When the reaction of the OH⁻ anion with Ga(OH)2(H2O)–AsH2 (model compound for GaAs) that cleaves the Ga–As linkage in water (1 further explicit water, etchant at 1 mol/L, hydrolysis) is calculated with ωB97M-V/SMD//B3LYP-D4 (remark: this method missed its lab check; includes the metal's uptake of water; the metal may hold too few waters; with so few waters the separated reactants lie too high, so the etchant seems too reactive), the electronic energy of the reactant complex relative to the separated reactants is -125.1 kJ/mol, the electronic energy of the first transition state relative to the separated reactants (Ga-O forms and Ga-As breaks) is -37.5 kJ/mol, the electronic energy of the intermediate relative to the separated reactants (with the bond broken and no new group other than water on the metal) is -45.6 kJ/mol, the electronic energy of the second transition state relative to the separated reactants (H transfer) is -36.1 kJ/mol and the electronic energy of the product complex relative to the separated reactants is -112.0 kJ/mol.

When Si-O scission by HF with HCl (aqueous, SiO2 modeled as the cluster Si(OSiH3)2(OH)-OSiH3) (explicit solvation by 3 extra waters, 1 molar etchant in preassociated form, associative channel) is calculated with ωB97M-V/SMD//B3LYP-D4 (remark: this method missed its lab check), the electronic energy of the reactant complex relative to the separated reactants is -48.3 kJ/mol, the electronic energy of the first transition state relative to the separated reactants (Si-F forms and 3 H transfers) is -8.6 kJ/mol, the electronic energy of the first intermediate relative to the separated reactants (adduct) is -53.4 kJ/mol, the electronic energy of the second transition state relative to the separated reactants (H transfer) is -25.0 kJ/mol, the electronic energy of the second intermediate relative to the separated reactants (adduct) is -26.6 kJ/mol and the electronic energy of the third intermediate relative to the separated reactants (adduct) is -41.9 kJ/mol.

We ran ωB97M-V/SMD//B3LYP-D4 on the Si–O bond-breaking step in the wet etching of SiO2 (modeled by the Si(OSiH3)2(OH)-OSiH3 cluster) by CH3COOH(aq) (associative attack at 1 molar etchant, with 3 more water molecules included explicitly) (remark: this method missed its lab check) and found that its electronic energy of the reactant complex relative to the separated reactants is -50.7 kJ/mol, its electronic energy of the first transition state relative to the separated reactants (Si-O forms and 2 H transfers) is 1.3 kJ/mol, its electronic energy of the first intermediate relative to the separated reactants (adduct) is -5.2 kJ/mol, its electronic energy of the second transition state relative to the separated reactants (H transfer) is 3.9 kJ/mol, its electronic energy of the second intermediate relative to the separated reactants (adduct) is 0.7 kJ/mol and its electronic energy of the third transition state relative to the separated reactants (Si-O breaks) is 9.1 kJ/mol.

We ran ωB97M-V/SMD//B3LYP-D4 on the aqueous cleavage of the Si-Si bond of SiH(OSiH3)(SiH3)-SiH3 (a cluster model of silicon's native oxide) by HF (associative attack at 1 molar etchant, with 3 more water molecules included explicitly) (remark: this method missed its lab check) and found that its electronic energy of the reactant complex relative to the separated reactants is -20.3 kJ/mol, its electronic energy of the first transition state relative to the separated reactants (Si-F forms and 2 H transfers) is -4.4 kJ/mol, its electronic energy of the intermediate relative to the separated reactants (adduct) is -12.1 kJ/mol, its electronic energy of the second transition state relative to the separated reactants (Si-Si breaks and 2 H transfers) is 37.8 kJ/mol and its electronic energy of the product complex relative to the separated reactants is -129.4 kJ/mol.

When the SiF3-OSiH3 + OH⁻ + N(CH3)4⁺ reaction (aqueous, Si-O cleavage, SiO2 cluster model) (explicit solvation by 3 extra waters, 1 molar etchant in preassociated form, associative channel) is calculated with ωB97M-V/SMD//B3LYP-D4 (remark: this method missed its lab check), the electronic energy of the reactant complex relative to the separated reactants is -21.2 kJ/mol, the electronic energy of the first intermediate relative to the separated reactants (adduct) is -162.0 kJ/mol, the electronic energy of the second transition state relative to the separated reactants (Si-O forms) is -126.4 kJ/mol, the electronic energy of the second intermediate relative to the separated reactants (adduct) is -143.3 kJ/mol, the electronic energy of the third transition state relative to the separated reactants (2 H transfers) is -93.9 kJ/mol and the electronic energy of the third intermediate relative to the separated reactants (adduct) is -119.2 kJ/mol.

We ran ωB97M-V/SMD//B3LYP-D4 on the Si–Si bond-breaking reaction of F⁻ with SiH2(OH)-Si(SiH3)2GeH3, a cluster model for SiGe, in water (associative attack at 1 molar etchant, with 3 more water molecules included explicitly) (remark: this method missed its lab check) and found that its electronic energy of the reactant complex relative to the separated reactants is -47.0 kJ/mol, its electronic energy of the first transition state relative to the separated reactants (Si-F forms) is -38.2 kJ/mol, its electronic energy of the first intermediate relative to the separated reactants (adduct) is -50.9 kJ/mol, its electronic energy of the second intermediate relative to the separated reactants (with the bond broken and a new group on the center) is -65.7 kJ/mol, its electronic energy of the third transition state relative to the separated reactants (H transfer) is -34.3 kJ/mol and its electronic energy of the product complex relative to the separated reactants is -117.2 kJ/mol.

When aqueous-phase Ge–Si bond scission by HF + H3O⁺ in the SiGe model cluster GeH2(SiH3)-SiH3 (with 3 extra waters treated explicitly, 1 mol L⁻¹ preassembled etchant, direct pathway involving no adduct) is calculated with ωB97M-V/SMD//B3LYP-D4 (remark: this method missed its lab check), the electronic energy of the reactant complex relative to the separated reactants is -20.0 kJ/mol, the electronic energy of the first transition state relative to the separated reactants (Ge-F forms, Ge-Si breaks and H transfer) is 178.2 kJ/mol, the electronic energy of the intermediate relative to the separated reactants (with the bond broken and a new group on the center) is 178.0 kJ/mol, the electronic energy of the second transition state relative to the separated reactants (H transfer) is 176.3 kJ/mol and the electronic energy of the product complex relative to the separated reactants is -28.6 kJ/mol.

When the cleavage of the Si-N bond in Si(OH)3-NH2 (a Si3N4 model cluster) by aqueous F⁻ (associative attack at 1 molar etchant, with 4 more water molecules included explicitly) is calculated with ωB97M-V/SMD//B3LYP-D4 (remark: this method missed its lab check), the electronic energy of the reactant complex relative to the separated reactants is -60.5 kJ/mol, the electronic energy of the first transition state relative to the separated reactants (Si-F forms) is -33.6 kJ/mol, the electronic energy of the first intermediate relative to the separated reactants (adduct) is -55.3 kJ/mol, the electronic energy of the second transition state relative to the separated reactants (H transfer) is -32.4 kJ/mol, the electronic energy of the second intermediate relative to the separated reactants (adduct) is -57.6 kJ/mol and the electronic energy of the third transition state relative to the separated reactants (H transfer) is -50.3 kJ/mol.

When the aqueous cleavage of the Si-O bond of Si(CH3)3-OSi(OH)3 (a cluster model of a silylated oxide or low-k film) by H2O2 (keeping its O-O bond) (associative attack at 1 molar etchant, with 3 more water molecules included explicitly) is calculated with ωB97M-V/SMD//B3LYP-D4 (remark: this method missed its lab check), the electronic energy of the reactant complex relative to the separated reactants is -48.3 kJ/mol, the electronic energy of the first transition state relative to the separated reactants (Si-O forms and 2 H transfers) is 70.9 kJ/mol, the electronic energy of the intermediate relative to the separated reactants (adduct) is 69.2 kJ/mol, the electronic energy of the second transition state relative to the separated reactants (Si-O breaks and 2 H transfers) is 73.3 kJ/mol and the electronic energy of the product complex relative to the separated reactants is -27.9 kJ/mol.

We ran ωB97M-V/SMD//B3LYP-D4 on the Br2-induced oxidation in water of the Al–Sb linkage in an Al(OH)2(H2O)–SbH2 cluster representing AlSb (3 additional explicit water molecules, 1 M etchant, single-step oxidation) (remark: this method missed its lab check; includes the metal's uptake of water; the metal may hold too few waters) and found that its electronic energy of the reactant complex relative to the separated reactants is -67.0 kJ/mol, its electronic energy of the transition state relative to the separated reactants (Sb-Br forms, Al-Sb breaks and Br-Br breaks) is -45.3 kJ/mol and its electronic energy of the product complex relative to the separated reactants is -412.4 kJ/mol.

When H3O⁺-mediated Si–O bond hydrolysis in Si(OH)3–OSiH3 (SiO2 cluster model) in aqueous solution (associative attack at 1 molar etchant, with 2 more water molecules included explicitly) is calculated with ωB97M-V/SMD//B3LYP-D4 (remark: this method missed its lab check; probably too high, as the hydronium must stay beside the bond), the electronic energy of the reactant complex relative to the separated reactants is -34.8 kJ/mol, the electronic energy of the first transition state relative to the separated reactants (Si-O forms and H transfer) is 23.1 kJ/mol, the electronic energy of the intermediate relative to the separated reactants (adduct) is 12.7 kJ/mol, the electronic energy of the second transition state relative to the separated reactants (Si-O breaks and H transfer) is 25.1 kJ/mol and the electronic energy of the product complex relative to the separated reactants is -15.3 kJ/mol.

When the aqueous cleavage of the Si-O bond of Si(CH=CH2)(OH)2-OSiH3 (a cluster model of a low-k film or a silane's monolayer) by OH⁻ (associative attack at 1 molar etchant, with 3 more water molecules included explicitly) is calculated with ωB97M-V/SMD//B3LYP-D4 (remark: this method missed its lab check), the electronic energy of the reactant complex relative to the separated reactants is -86.4 kJ/mol, the electronic energy of the first transition state relative to the separated reactants (Si-O forms) is -34.6 kJ/mol, the electronic energy of the intermediate relative to the separated reactants (adduct) is -68.7 kJ/mol, the electronic energy of the second transition state relative to the separated reactants (Si-O breaks) is -49.8 kJ/mol and the electronic energy of the product complex relative to the separated reactants is -88.3 kJ/mol.

We ran ωB97M-V/SMD//B3LYP-D4 on H3O⁺-mediated Hf–O bond hydrolysis in Hf(OH)3–OHf(OH)3 (HfO2 cluster model) in aqueous solution (reactants plus 3 explicit H2O, etchant conc. 1 M, hydrolysis route) (remark: this method missed its lab check; includes the metal's uptake of water; the metal may hold too few waters; forms with a further bridge, which can be much lower, were left out) and found that its electronic energy of the reactant complex relative to the separated reactants is -208.0 kJ/mol, its electronic energy of the transition state relative to the separated reactants (Hf-O breaks) is -146.8 kJ/mol and its electronic energy of the product complex relative to the separated reactants is -160.5 kJ/mol.

When the aqueous oxidation of the Si-H bond of Si(SiH3)2(OH)-H (a cluster model of silicon) by HO2⁻ (3 further explicit waters, etchant at 1 mol/L, multistep oxidation) is calculated with ωB97M-V/SMD//B3LYP-D4 (remark: this method missed its lab check), the electronic energy of the reactant complex relative to the separated reactants is -68.5 kJ/mol, the electronic energy of the first transition state relative to the separated reactants (Si-O forms) is -49.6 kJ/mol, the electronic energy of the intermediate relative to the separated reactants (adduct) is -65.7 kJ/mol, the electronic energy of the second transition state relative to the separated reactants (H-O forms, Si-H breaks, O-O breaks and H transfer) is -7.6 kJ/mol and the electronic energy of the product complex relative to the separated reactants is -504.3 kJ/mol.

We ran ωB97M-V/SMD//B3LYP-D4 on the SiH2(OH)-Si(SiH3)(GeH3)2 + HF reaction in water (Si-Si cleavage, SiGe cluster model) (associative attack at 1 molar etchant, with 3 more water molecules included explicitly) (remark: this method missed its lab check) and found that its electronic energy of the reactant complex relative to the separated reactants is -38.3 kJ/mol, its electronic energy of the first transition state relative to the separated reactants (Si-F forms and 2 H transfers) is -10.6 kJ/mol, its electronic energy of the first intermediate relative to the separated reactants (adduct) is -17.9 kJ/mol, its electronic energy of the second transition state relative to the separated reactants (Si-Si breaks) is -1.1 kJ/mol, its electronic energy of the second intermediate relative to the separated reactants (with the bond broken and a new group on the center) is -13.8 kJ/mol and its electronic energy of the third transition state relative to the separated reactants (H transfer) is -4.9 kJ/mol.

We ran ωB97M-V/SMD//B3LYP-D4 on the aqueous cleavage of the B-O bond of B(OH)2-OSi(OH)3 (a cluster model of borosilicate glass) by water (helped by NH4⁺) (3 further explicit waters, etchant at 1 mol/L, associative path) (remark: this method missed its lab check) and found that its electronic energy of the reactant complex relative to the separated reactants is -52.7 kJ/mol, its electronic energy of the first transition state relative to the separated reactants (B-O forms) is -26.2 kJ/mol, its electronic energy of the first intermediate relative to the separated reactants (adduct) is -38.1 kJ/mol, its electronic energy of the second transition state relative to the separated reactants (H transfer) is -24.3 kJ/mol, its electronic energy of the second intermediate relative to the separated reactants (adduct) is -23.9 kJ/mol and its electronic energy of the third transition state relative to the separated reactants (B-O breaks and H transfer) is 0.2 kJ/mol.

We ran ωB97M-V/SMD//B3LYP-D4 on the aqueous cleavage of the Ge-Si bond of Ge(OSiH3)(SiH3)2-SiH3 (a cluster model of SiGe under its native oxide) by HF (3 further explicit waters, etchant at 1 mol/L, direct path with no adduct) (remark: this method missed its lab check) and found that its electronic energy of the reactant complex relative to the separated reactants is -26.3 kJ/mol, its electronic energy of the transition state relative to the separated reactants (Ge-F forms, Ge-Si breaks and 3 H transfers) is 106.1 kJ/mol and its electronic energy of the product complex relative to the separated reactants is -52.9 kJ/mol.

When the aqueous oxidation of the Ge-H bond of Ge(GeH3)2(OH)-H (a cluster model of germanium) by H2O2 (3 further explicit waters, etchant at 1 mol/L, one-step oxidation) is calculated with ωB97M-V/SMD//B3LYP-D4 (remark: this method missed its lab check), the electronic energy of the reactant complex relative to the separated reactants is -37.1 kJ/mol and the electronic energy of the product complex relative to the separated reactants is -427.5 kJ/mol.

When the aqueous cleavage of the Si-O bond of SiF3-OSiH3 (a cluster model of SiO2) by F⁻ with NH4⁺ (3 further explicit waters, etchant at 1 mol/L, its parts already together, associative path) is calculated with ωB97M-V/SMD//B3LYP-D4 (remark: this method missed its lab check), the electronic energy of the reactant complex relative to the separated reactants is -26.1 kJ/mol, the electronic energy of the first intermediate relative to the separated reactants (adduct) is -96.1 kJ/mol, the electronic energy of the second transition state relative to the separated reactants (Si-O forms) is -81.2 kJ/mol, the electronic energy of the second intermediate relative to the separated reactants (adduct) is -105.1 kJ/mol, the electronic energy of the third transition state relative to the separated reactants (3 H transfers) is -62.3 kJ/mol and the electronic energy of the third intermediate relative to the separated reactants (adduct) is -83.9 kJ/mol.

When the H2O2-induced oxidation in water of the Ge–Si linkage in a Ge(SiH3)(OH)2–SiH3 cluster representing SiGe (reactants plus 4 explicit H2O, etchant conc. 1 M, multistep oxidative route) is calculated with ωB97M-V/SMD//B3LYP-D4 (remark: this method missed its lab check), the electronic energy of the reactant complex relative to the separated reactants is -45.0 kJ/mol, the electronic energy of the first transition state relative to the separated reactants (Si-O forms and 2 H transfers) is 12.6 kJ/mol, the electronic energy of the intermediate relative to the separated reactants (with the bond whole) is 6.8 kJ/mol, the electronic energy of the second transition state relative to the separated reactants (Ge-O forms, Ge-Si breaks, O-O breaks and 3 H transfers) is 36.7 kJ/mol and the electronic energy of the product complex relative to the separated reactants is -505.7 kJ/mol.

When aqueous Si–O hydrolysis (cluster: Si(OH)3-OSi(OH)F2, model for: SiO2, reagent: H2O, assisting species: H3PO4) (associative attack at 1 molar etchant, with 3 more water molecules included explicitly) is calculated with ωB97M-V/SMD//B3LYP-D4 (remark: this method missed its lab check), the electronic energy of the reactant complex relative to the separated reactants is -71.7 kJ/mol, the electronic energy of the first transition state relative to the separated reactants (Si-O forms) is -35.7 kJ/mol, the electronic energy of the first intermediate relative to the separated reactants (adduct) is -37.1 kJ/mol, the electronic energy of the second transition state relative to the separated reactants (H transfer) is -2.7 kJ/mol, the electronic energy of the second intermediate relative to the separated reactants (adduct) is -7.4 kJ/mol and the electronic energy of the third transition state relative to the separated reactants (Si-O breaks and H transfer) is 0.9 kJ/mol.

We ran ωB97M-V/SMD//B3LYP-D4 on the aqueous oxidation of the Ge-Ge bond of GeH2(GeH3)-GeH3 (a cluster model of germanium) by peracetic acid with HF (3 further explicit waters, etchant at 1 mol/L, its parts already together, one-step oxidation) (remark: this method missed its lab check) and found that its electronic energy of the reactant complex relative to the separated reactants is -23.5 kJ/mol and its electronic energy of the product complex relative to the separated reactants is -409.3 kJ/mol.

When the aqueous cleavage of the Si-O bond of Si(OH)3-OSiH3 (a cluster model of SiO2) by F⁻ (4 further explicit waters, etchant at 1 mol/L, associative path) is calculated with ωB97M-V/SMD//B3LYP-D4 (remark: this method missed its lab check), the electronic energy of the reactant complex relative to the separated reactants is -67.4 kJ/mol, the electronic energy of the first transition state relative to the separated reactants (Si-F forms) is -41.5 kJ/mol, the electronic energy of the intermediate relative to the separated reactants (adduct) is -61.8 kJ/mol, the electronic energy of the second transition state relative to the separated reactants (Si-O breaks) is -20.8 kJ/mol and the electronic energy of the product complex relative to the separated reactants is -43.1 kJ/mol.

We ran ωB97M-V/SMD//B3LYP-D4 on the aqueous cleavage of the Si-Si bond of SiH2(OH)-Si(SiH3)3 (a cluster model of silicon) by F⁻ (3 further explicit waters, etchant at 1 mol/L, associative path) (remark: this method missed its lab check) and found that its electronic energy of the reactant complex relative to the separated reactants is -48.8 kJ/mol, its electronic energy of the first transition state relative to the separated reactants (Si-F forms) is -40.2 kJ/mol, its electronic energy of the first intermediate relative to the separated reactants (adduct) is -52.5 kJ/mol, its electronic energy of the second transition state relative to the separated reactants (Si-Si breaks) is -4.0 kJ/mol, its electronic energy of the second intermediate relative to the separated reactants (with the bond broken and a new group on the center) is -69.4 kJ/mol and its electronic energy of the third transition state relative to the separated reactants (H transfer) is -35.9 kJ/mol.

We ran ωB97M-V/SMD//B3LYP-D4 on the Al–N bond-breaking step in the wet etching of AlN (modeled by the Al(OH)2(H2O)-NHAl(OH)2(H2O) cluster) by CH3COOH(aq) (3 additional explicit waters, etchant concentration 1 mol/L, via initial coordination of the entering group to the metal) (remark: this method missed its lab check; includes the metal's uptake of water; the metal may hold too few waters; forms with a further bridge, which can be much lower, were left out) and found that its electronic energy of the reactant complex relative to the separated reactants is -75.4 kJ/mol, its electronic energy of the first transition state relative to the separated reactants (Al-O forms) is -58.1 kJ/mol, its electronic energy of the intermediate relative to the separated reactants (with the bond whole and a new group other than water on the metal) is -103.3 kJ/mol, its electronic energy of the second transition state relative to the separated reactants (Al-N breaks and H transfer) is -45.9 kJ/mol and its electronic energy of the product complex relative to the separated reactants is -118.4 kJ/mol.

We ran ωB97M-V/SMD//B3LYP-D4 on the aqueous cleavage of the Si-O bond of SiF3-OGe(OH)3 (a cluster model of SiGe's oxide) by water (3 further explicit waters, in pure water, associative path) (remark: this method missed its lab check) and found that its electronic energy of the reactant complex relative to the separated reactants is -45.9 kJ/mol, its electronic energy of the first transition state relative to the separated reactants (Si-O forms) is -43.4 kJ/mol, its electronic energy of the first intermediate relative to the separated reactants (adduct) is -55.1 kJ/mol, its electronic energy of the second transition state relative to the separated reactants (H transfer) is -44.7 kJ/mol, its electronic energy of the second intermediate relative to the separated reactants (adduct) is -64.9 kJ/mol and its electronic energy of the third transition state relative to the separated reactants (H transfer) is -43.1 kJ/mol.

We ran ωB97M-V/SMD//B3LYP-D4 on OH⁻ attack in aqueous solution that breaks the Si–Si bond of SiH-Si at a (111)-type corner of a ten-atom silicon cage passivated with hydrogen (microsolvated by 3 additional H2O, c(etchant) = 1 mol/L, direct path without an adduct) (remark: this method missed its lab check) and found that its electronic energy of the reactant complex relative to the separated reactants is -24.0 kJ/mol, its electronic energy of the first transition state relative to the separated reactants (Si-O forms, Si-Si breaks and H transfer) is 4.6 kJ/mol, its electronic energy of the intermediate relative to the separated reactants (with the bond broken and a new group on the center) is -45.8 kJ/mol, its electronic energy of the second transition state relative to the separated reactants (H transfer) is -1.1 kJ/mol and its electronic energy of the product complex relative to the separated reactants is -102.4 kJ/mol.

When the aqueous oxidation of the Si-C bond of Si(OH)3-CH2SiH3 (a cluster model of SiC or SiCO) by H2SO5 (multi-step oxidation pathway, 3 extra explicit waters, 1 mol L⁻¹ pre-associated etchant) is calculated with ωB97M-V/SMD//B3LYP-D4 (remark: this method missed its lab check), the electronic energy of the reactant complex relative to the separated reactants is -48.6 kJ/mol, the electronic energy of the first transition state relative to the separated reactants (Si-O forms and 2 H transfers) is 12.6 kJ/mol, the electronic energy of the intermediate relative to the separated reactants (adduct) is -0.4 kJ/mol and the electronic energy of the product complex relative to the separated reactants is -370.8 kJ/mol.

When the aqueous Al(OH)F(H2O)-OAl(OH)2(H2O) + HF reaction (Al–O cleavage, Al2O3 cluster model) (3 additional explicit waters, etchant concentration 1 mol/L, via initial coordination of the entering group to the metal) is calculated with ωB97M-V/SMD//B3LYP-D4 (remark: this method missed its lab check; includes the metal's uptake of water; the metal may hold too few waters; forms with a further bridge, which can be much lower, were left out), the electronic energy of the reactant complex relative to the separated reactants is -123.1 kJ/mol, the electronic energy of the first transition state relative to the separated reactants (Al-F forms and H transfer) is -47.4 kJ/mol, the electronic energy of the intermediate relative to the separated reactants (with the bond whole and a new group other than water on the metal) is -150.1 kJ/mol, the electronic energy of the second transition state relative to the separated reactants (Al-O breaks) is -103.3 kJ/mol and the electronic energy of the product complex relative to the separated reactants is -132.5 kJ/mol.

We ran ωB97M-V/SMD//B3LYP-D4 on the aqueous cleavage of the Si-O bond of Si(CH2SiH3)(OH)2-OSiH3 (a cluster model of a low-k film or a silane's monolayer) by F⁻ (associative attack at 1 molar etchant, with 3 more water molecules included explicitly) (remark: this method missed its lab check) and found that its electronic energy of the reactant complex relative to the separated reactants is -58.9 kJ/mol, its electronic energy of the first transition state relative to the separated reactants (Si-F forms) is -35.5 kJ/mol, its electronic energy of the intermediate relative to the separated reactants (adduct) is -46.7 kJ/mol, its electronic energy of the second transition state relative to the separated reactants (Si-O breaks) is -17.8 kJ/mol and its electronic energy of the product complex relative to the separated reactants is -37.9 kJ/mol.

When the aqueous cleavage of the Si-O bond of Si(OSi(OH)3)(OH)2-OSi(OH)3 (a cluster model of SiO2) by HF (associative attack at 1 molar etchant, with 3 more water molecules included explicitly) is calculated with ωB97M-V/SMD//B3LYP-D4 (remark: this method missed its lab check), the electronic energy of the reactant complex relative to the separated reactants is -56.8 kJ/mol, the electronic energy of the first transition state relative to the separated reactants (Si-F forms) is -27.9 kJ/mol, the electronic energy of the first intermediate relative to the separated reactants (adduct) is -45.4 kJ/mol, the electronic energy of the second transition state relative to the separated reactants (H transfer) is -34.9 kJ/mol, the electronic energy of the second intermediate relative to the separated reactants (adduct) is -40.7 kJ/mol and the electronic energy of the third transition state relative to the separated reactants (Si-O breaks) is -39.1 kJ/mol.

We ran ωB97M-V/SMD//B3LYP-D4 on the aqueous cleavage of the Mo-O bond of MoO2(OH)-OMoO2OH (a cluster model of MoO3) by HF with H3O⁺ (3 further explicit waters, etchant at 1 mol/L, its parts already together, a path on which the metal first binds the new group) (remark: this method missed its lab check; includes the metal's uptake of water; the metal may hold too few waters; forms with a further bridge, which can be much lower, were left out) and found that its electronic energy of the reactant complex relative to the separated reactants is -43.9 kJ/mol, its electronic energy of the first transition state relative to the separated reactants (Mo-F forms and H transfer) is -45.8 kJ/mol, its electronic energy of the first intermediate relative to the separated reactants (with the bond whole and a new group other than water on the metal) is -82.7 kJ/mol, its electronic energy of the second transition state relative to the separated reactants (H transfer) is -69.9 kJ/mol, its electronic energy of the second intermediate relative to the separated reactants (with the bond whole and a new group other than water on the metal) is -74.0 kJ/mol and its electronic energy of the third transition state relative to the separated reactants (Mo-O breaks) is -51.0 kJ/mol.